1. YZrTaO₆ (yttrium zirconium tantalum oxide) (Cc, no. 9): r2SCAN electron mass in the lightest direction 1.09 mₑ, electron mass in the heaviest direction 2.57 mₑ, density-of-states mass of the electrons 1.79 mₑ, electrons' distance to the next band at their edge 0.36 eV, electrons' least distance to the next band, among the states near their edge 0.25 eV, distance from the electrons' edge to the other spin's 0.00 eV
2. KPbLaSe₃ (potassium lead lanthanum selenide) (Cmcm, no. 63): r2SCAN electron mass in the lightest direction 0.16 mₑ, density-of-states mass of the electrons 1.30 mₑ, electrons' distance to the next band at their edge 0.00 eV, electrons' least distance to the next band, among the states near their edge 0.00 eV, distance from the electrons' edge to the other spin's 0.00 eV, hole mass in the lightest direction 0.19 mₑ
3. CuGa₂Ge₂P₅ (C2, no. 5): r2SCAN electron mass in the lightest direction 0.28 mₑ, electron mass in the heaviest direction 0.40 mₑ, density-of-states mass of the electrons 1.13 mₑ, electrons' distance to the next band at their edge 0.33 eV, electrons' least distance to the next band, among the states near their edge 0.14 eV, distance from the electrons' edge to the other spin's 0.00 eV
4. AuAlSe₂ (gold aluminum selenide) (Ibam, no. 72): r2SCAN+D4 electron mass in the lightest direction 0.30 mₑ, electron mass in the heaviest direction 0.44 mₑ, density-of-states mass of the electrons 0.51 mₑ, electrons' distance to the next band at their edge 0.21 eV, electrons' least distance to the next band, among the states near their edge 0.08 eV, hole mass in the lightest direction 0.16 mₑ
5. LuAgMgCl₆ (lutetium silver magnesium chloride) (P312, no. 149): r2SCAN+rVV10 electron mass in the lightest direction 0.42 mₑ, electron mass in the heaviest direction 0.77 mₑ, density-of-states mass of the electrons 0.50 mₑ, electrons' distance to the next band at their edge 0.71 eV, electrons' least distance to the next band, among the states near their edge 0.60 eV, hole mass in the lightest direction 2.31 mₑ
6. AgNO3·H2O (C2): r2SCAN+rVV10 electron mass in the lightest direction 0.54 mₑ, electron mass in the heaviest direction 8.92 mₑ, density-of-states mass of the electrons 1.44 mₑ, electrons' distance to the next band at their edge 0.75 eV, electrons' least distance to the next band, among the states near their edge 0.69 eV, hole mass in the lightest direction 2.13 mₑ
7. Ba2MnCd3As4 (P21/m): r2SCAN+rVV10 electron mass in the lightest direction 0.64 mₑ, electron mass in the heaviest direction 1.39 mₑ, density-of-states mass of the electrons 1.65 mₑ, electrons' distance to the next band at their edge 0.02 eV, electrons' least distance to the next band, among the states near their edge 0.00 eV, distance from the electrons' edge to the other spin's 0.00 eV
8. CaHgO₂ (calcium mercury oxide) (R3̄m, no. 166): r2SCAN electron mass in the lightest direction 0.40 mₑ, electron mass in the heaviest direction 0.96 mₑ, density-of-states mass of the electrons 0.88 mₑ, electrons' distance to the next band at their edge 3.84 eV, electrons' least distance to the next band, among the states near their edge 2.25 eV, hole mass in the lightest direction 0.90 mₑ
9. YBiTe3 (R3m): r2SCAN+rVV10 electron mass in the lightest direction 0.77 mₑ, electron mass in the heaviest direction 0.96 mₑ, density-of-states mass of the electrons 1.64 mₑ, electrons' distance to the next band at their edge 0.25 eV, electrons' least distance to the next band, among the states near their edge 0.18 eV, hole mass in the lightest direction 0.55 mₑ
10. K3AuSO4 (P-43m): r2SCAN+rVV10 electron mass in the lightest direction 0.80 mₑ, electron mass in the heaviest direction 0.80 mₑ, density-of-states mass of the electrons 2.18 mₑ, electrons' distance to the next band at their edge 0.00 eV, electrons' least distance to the next band, among the states near their edge 0.00 eV, distance from the electrons' edge to the other spin's 0.00 eV
11. ZrGeTe3Se (P21/m): r2SCAN electron mass in the lightest direction 0.50 mₑ, electron mass in the heaviest direction 0.98 mₑ, density-of-states mass of the electrons 0.92 mₑ, electrons' distance to the next band at their edge 0.67 eV, electrons' least distance to the next band, among the states near their edge 0.49 eV, distance from the electrons' edge to the other spin's 0.00 eV
12. NaSbSe₂ (C2/c, no. 15): r2SCAN+rVV10 electron mass in the lightest direction 0.17 mₑ, electron mass in the heaviest direction 4.454 mₑ, density-of-states mass of the electrons 1.525 mₑ, electrons' distance to the next band at their edge 0.03 eV, hole mass in the lightest direction 0.191 mₑ, hole mass in the heaviest direction 0.807 mₑ